Computed values

PtAu2 (P-3m1) by LDA -> calculated E_gap 0.00 eV
CuAgAl2C2O2Cl8 (P1) by MACE-MPA-0+D3(BJ) (machine-learned potential) -> bulk modulus B_0 8 GPa
delafossite CuAlO2 (R-3m) by PBEsol+DMFT -> long-time d-shell moment in the paramagnet (maximum over sites) 0.000 μB, maximum instantaneous local moment of a d shell 0.364 μB
Ge5Si (Imm2, #44) by r2SCAN (remark: without LO-TO splitting) -> ω_max(Γ) 395 cm-1
AgGa2Zn5 (C2/m, #12), at the lattice parameters of AgGa2Al5 by HSE06 -> average DOS within approximately ±0.2 eV of the Fermi level 0.270 states/eV per atom
ordered Sn1.5Si1.5Pb (P3m1, #156), +1% biaxial strain parallel to (10-10) by PBEsol (remark: doubtful: the k-mesh, or the interpolation on it, may be too coarse; without LO-TO splitting) -> ω_max(Γ) 310 cm-1
Be3CdZn3Se7 (R3m) by PET-OMAD-S (machine-learned potential) -> elastic modulus C44 21.42 GPa, Poisson's ratio (Voigt–Reuss–Hill average) 0.311, aggregate compressional wave velocity V_P 4.488 km s⁻¹, polycrystalline transverse sound velocity 2.350 km s⁻¹, Θ_D (elastic) 284.9 K
AlAuS2 (R-3m, #166), +2% biaxial strain parallel to (0001) by PBEsol -> volume per atom 19.7 Å³ per atom
PtAl3 (P21/m) by r2SCAN -> average DOS within approximately ±0.2 eV of the Fermi level 0.300 states/eV per atom
C2HfMoW (R3m, #160) by r2SCAN -> average DOS within approximately ±0.2 eV of the Fermi level 0.639 states/eV per atom, orientationally averaged unscreened plasma frequency 4.829 eV, unscreened plasma energy in the basal plane 4.874 eV, bare c-axis plasma frequency ω_p,c 4.737 eV, direction-averaged ρλ 9.823 10⁻¹⁶ Ω m², resistivity–mean free path product in the basal plane 9.450 10⁻¹⁶ Ω m²
Cu2Ni3Ti (P4/mmm, #123) by MGGAC -> average DOS within approximately ±0.2 eV of the Fermi level 0.467 states/eV per atom
CaCu4Zn2 (I4/mmm, #139) by r2SCAN -> ρ_ab (phonon-limited, 300 K) 11.69 μΩ·cm, e-ph resistivity at 300 K (I ∥ c) 12.14 μΩ·cm, λ_e-ph 0.342, electronic MFP λ_e (T = 300 K) 10.78 nm
AlB2N3 (P3m1, #156), [11-20] axis strained uniaxially by -0.5% by r2SCAN -> lattice parameter along the a axis 2.752 Å, unit cell dimension c 6.766 Å, ρ 3.403 g cm⁻³, average nearest-neighbor distance 1.591 Å, smallest first-neighbour distance of nitrogen 1.522 Å, strain averaged over the two transverse directions 0.094 %
La3O8Y (Cm, #8) by PBEsol -> bulk modulus B_0 134 GPa
PdAl (P213), +2% biaxial strain in the (001) plane, other dimensions held by MEAM (force field) -> strain energy 10.71 meV/atom, mean in-plane stress (negative in compression) 6.002 GPa
Al2Se5 (I4/m, #87), +0.5% biaxial strain parallel to (001) by r2SCAN -> calculated E_g (direct) 2.102 eV